Al2O3-on-germanium system with (001) substrate orientation, model's only Ge atom bonded to three Ge and one O in the Ge in a stack | PBEsol on HSE06 geometries (remark: atoms' shifts narrowly missed their lab check; one small model of the interface) | initial-state Ge 2p binding-energy shift (relative to the mean line inside the Ge): -0.15 eV